## In-Ga-Zn oxide (amorphous, 3:1:1 metal atomic ratio), O atom (bonded to 2 In and 2 Zn at 1.92 to 2.24 Å), pristine, quenched model 3
r²SCAN results
remark: such values missed their lab check; a learned potential made the glass
¹⁷O C_Q: 2.14 MHz
EFG asymmetry parameter η: 0.59

## the gas-phase dissociation Mo(O)Et⁺ (rearranged) → MoEt + O⁺
ωB97M-V//ωB97X-D3(BJ) results
remark: not checked against measurements; a ground state's spin is unsure
fragmentation energy at 0 K: 12.80 eV

## the transition state of the gas-phase reaction HfCpCl3 + Si(OH)2(OSiH3)2 → Hf(OSi(OH)(OSiH3)2)Cl3 + CpH, singlet path; second reactant: a molecular model of a geminal silanol; surface modeled: silica
ωB97X-D3(BJ) results
remark: another of the model's groups binds in the highest saddle, which may lie too low
breaking Hf–C bond length: 2.49 angstrom
Mayer bond order of the breaking Hf–C bond: 0.81
breaking H–O bond length: 1.23 angstrom
Mayer bond order of the breaking H–O bond: 0.39
incipient Hf–O bond distance: 2.13 angstrom
Mayer bond order of the forming Hf-O bond: 0.63

## a free-standing (001) film of 6 cation layers cut from polar orthorhombic (Pca21) Hf0.5Zr0.5O2, polar axis c, Hf and Zr in alternate planes, at +1.5% biaxial strain, bare, faces named by its polarization as cut
r2SCAN+rVV10 results
remark: not checked against measurements
bulk stress σ_xx at the same strain (x along the 5.11 Å in-plane cell edge, tension positive): 6.87 GPa
in-plane stress σ orthogonal to the 5.11 Å cell vector (bulk reference at the same strain, + tensile, − compressive): 6.54 GPa
unsigned in-plane shear stress of the strain-matched bulk in the direction of the 5.11 Å cell edge: 0.04 GPa

## excess Rh atom in non-crystalline W64B20N16, relaxation started from the biggest holes in the network, averaged over sites
PBEsol on r2SCAN geometries results
remark: the same calculation in r2SCAN missed its lab check; a learned potential made the glass; single hops understate the barrier to diffusion
activation energy of the lowest-barrier elementary jump: 1.84 eV
solution energy at the transition state of the lowest-barrier hop (bulk Rh reference): 1.94 eV

## zinc blende GaN with In on 8.33% of the cation sites, stress-free, one quasi-random Ga44In4N48 cell
r2SCAN+rVV10 results
cell volume per cation: 23.23 Å3

## H_fcc/Ru(0001) at θ_H = 1, C atom (bonded to 3 H and N; one of 8 alike) of intact adsorbed Hf(NMe2)4, adsorbate coverage of 0.99 per nm²
RPBE ΔSCF on r2SCAN+rVV10 geometries results
remark: its lab check passed, but had no case like this; partly dissociated, with a bond stretched by over 18%; a bond of the surface opens
Fermi-referenced C 1s XPS binding energy calibrated to a single measured peak: 285.30 eV

## cubic indium phosphide (space group F-43m, No. 216), Ti_In center
r2SCAN+rVV10 results
closest titanium–phosphorus distance, charge state +1: 2.42 angstrom
titanium displacement from the lattice site in the +1 charge state: 0.06 angstrom
closest titanium–phosphorus distance, charge state 0: 2.45 angstrom
titanium displacement from the lattice site in the 0 charge state: 0.06 angstrom

## Mo((CH3)3CN)2(N(CH3)2)(NH2) adsorbed on Mo/N-terminated β-Mo2N(001)
rev-vdW-DF2 results
shortest bond from adsorbate Mo to surface Mo: 2.75 angstrom
closest N(ads)–Mo(surf) contact: 2.02 angstrom
internal C-C bond length of the adsorbate: 1.54 angstrom
longest Mo–N bond in the adsorbed species: 2.18 angstrom
r(C–N) within the adsorbate: 1.47 angstrom

## the third transition state in the aqueous cleavage of the Si-O bond of SiF3-OAs(OH)2 (a cluster model of arsenic-doped oxide) by water, 3 further explicit waters, in pure water, associative path; at this point: H transfer
B3LYP-D4/C-PCM results
Si(central)–O(leaving) bond length: 1.709 angstrom
imaginary frequency (absolute value): 488 1/cm

## gas-phase ligand exchange Al(CH3)2Cl + AlCl3 → Al(CH3)Cl2 + Al(CH3)Cl2
PBE0-D3(BJ)//ωB97X-D3(BJ) results
remark: not checked against measurements
ΔH_rxn at 298 K: -18.9 kJ mol⁻¹

## alpha-quartz silica (space group P3221, No. 154), Cu_Si center, charge -2, spin 1/2, about C2 symmetry, nucleus: Si with 4 O at 1.56 to 1.65 Å, 3.12 Å from the atom with the most spin, mean of 2 alike
PBEsol on HSE06 geometries results
remark: the isotropic part lacks core polarization
²⁹Si isotropic hf coupling (A_xx + A_yy + A_zz)/3: -5.24 MHz
anisotropic ²⁹Si hyperfine constant b (A∥ = a + 2b): -1.01 MHz

## reaction W(cyclo[CCHCHCHCH])(Cp)* → W(Cp)* + cyclo[CCHCHCHCH]* on W(110)
r2SCAN+rVV10//rev-vdW-DF2 results
remark: the same calculation in rev-vdW-DF2 missed its lab check
energy barrier for the surface reaction from the adsorbed initial state: 1.03 eV

## LaRh3 (space group R-3m, No. 166), r2SCAN lattice parameters and atomic positions
HSE06 results
Sharvin conductance per unit area through the (0001) plane: 0.535 ×10¹⁵ S/m²
Sharvin conductance per unit area through the (10-10) plane: 0.628 ×10¹⁵ S/m²
Sharvin conductance per unit area through the (11-20) plane: 0.646 ×10¹⁵ S/m²
Sharvin conductance per unit area through the (10-11) plane: 0.626 ×10¹⁵ S/m²

## the reaction MoO2Br* → MoOBr* + O* on Mo(110)
RPBE//rev-vdW-DF2 results
remark: the saddle has no imaginary mode on a rigid slab; the saddle is mainly another motion than the bond's breaking
energy barrier for the surface reaction from the adsorbed initial state: 0.35 eV

## a-Zr2Al2O7, reaction Zr-O + H2O → Zr-OH + H-O of one molecule with one Zr-O bond, post-reaction structure, one 2.23 Å bond selected for a low transition state, 7 O on the attacked Zr, 3 Zr on the leaving O, angles to that bond at O of 87° and 146°
r2SCAN+rVV10 results
remark: a learned potential made the glass; other bonds change too; the molecule falls apart with no barrier
distance between the attacked Zr and the leaving O: 2.95 angstrom
Zr(attacked)–O(molecule) distance: 2.31 angstrom
distance between the O of the molecule and the transferred H: 2.38 angstrom
O(leaving)–H(transferred) distance: 0.99 angstrom

## random substitutional bcc Mo0.5Ta0.5 alloy at the midpoint of the (110) GSFE curve for slip vector 1/2[1-11], in the absence of segregation
RPBE on r2SCAN geometries results
remark: not checked against measurements
GSFE: 1187 mJ/m²

## amorphous InGaZnO4, In atom (bonded to 5 O; to 6 O without the defect; 2.57 Å from the defect) at an O vacancy (charge 0; the missing O was bonded to 3 In and 1 Ga; nearest metals Ga at 1.8 Å, In at 2.0 Å, In at 2.3 Å, In at 2.6 Å and Ga at 3.6 Å)
HSE06 on r2SCAN geometries results
remark: such values missed their lab check, which had only other elements; a learned potential made the glass; it may ionize in a larger cell; the sign means little, as η is near 1
¹¹⁵In quadrupole coupling C_Q (eQV_zz/h): -187 MHz

## the aqueous cleavage of the Sb-O bond of Sb(OH)2-OSb(OH)2 (a cluster model of the native oxide of a III-V compound of Sb) by water, 3 further explicit waters, in pure water, an alternative to the lowest path found, associative path
ωB97M-V/C-PCM//B3LYP-D4 results
remark: this method missed its lab check; rough, as a constrained structure stands in for a saddle
Gibbs free energy barrier at 25 °C (largest rise from the reactants or any preceding minimum): 82.5 kJ mol⁻¹

## aqueous oxidation of the Si-Si bond of SiH(GeH3)(SiH3)-SiH3 (a cluster model of SiGe) by peracetic acid, concerted oxidation with 3 additional explicit waters, etchant concentration 1 mol L⁻¹
LC-ωPBE-D3(BJ)/SMD//B3LYP-D4 results
remark: this method missed its lab check
Gibbs free energy of association of the separated reactants into the reactant complex at 25 °C: 20.4 kJ mol⁻¹
Gibbs energy of the transition state relative to the separated reactants (2 Si-O bonds form, Si-Si breaks, O-O breaks and 4 H transfers, 25 °C): 131.2 kJ/mol
product-complex free energy at 25 °C, referenced to the free reactants: -450.2 kJ mol⁻¹

## reaction NbH3(Cp)* → NbH2(Cp)* + H* on Si-terminated NbSi2(10-12)
harmonic transition-state theory on rev-vdW-DF2 results
remark: this method missed its lab check on barriers; the surface itself rearranges
log10 k_fwd (s⁻¹) at 200 °C: 10.4
log10 k_fwd (s⁻¹) at 300 °C: 10.9
log10 k_fwd (s⁻¹) at 400 °C: 11.3
common logarithm of the rate constant of the back reaction in s⁻¹ per site, at 300 °C and unit coverages: 5.7

## the reaction Ta(NH2)Cp(CO)* → Ta(NH2)(Cp)* + CO* on N-terminated ε-TaN(10-11)
harmonic transition-state theory on optB88-vdW//rev-vdW-DF2 results
remark: the same calculation in rev-vdW-DF2 missed its lab check on barriers
log10 k_fwd (s⁻¹) at 200 °C: -3.5
log10 k_fwd (s⁻¹) at 300 °C: -0.5
log10 k_fwd (s⁻¹) at 400 °C: 1.5
common logarithm of the rate constant of the back reaction in s⁻¹ per site, at 300 °C and unit coverages: 5.9

## F–Si bond cleavage in adsorbed SiF, leaving F* and Si*, on tetragonal WSi2(112) with Si termination
rev-vdW-DF2 results
remark: not checked against measurements; the surface itself rearranges
energy change of the surface reaction, each species adsorbed on its own: -0.64 eV

## O vacancy in a stack of monoclinic HfO2(010) sandwiched between W(110) electrodes, with an excess of 5.6 O per nm², in m-HfO2, 7.3 Å from the outermost atomic plane of the electrode at interface 2, coordinated by 3 Hf, 9.4×10¹³ cm⁻²
LAK results
remark: one site in one model; another charge is nearly as low
equilibrium defect charge state at the electrode's Fermi level: 1 e
number of electrons transferred from the defect to the electrode (Bader): 0.42